First-principles data

Q: What does r2SCAN give for Mn5Na6S8 (space group C2) (remark: the magnetic order is undecided)?
A: The largest atom-resolved magnetic moment is 4.17 μ_B, the μ0M is 0.13 T and the magnetic energy difference ΔE = E_other − EFM (lowest-energy other order) is -246 meV per magnetic atom.

Q: What does r2SCAN+rVV10 give for CsCuHfTe2S (space group Cmcm)?
A: The average volume per atom is 28.3 Å3/atom.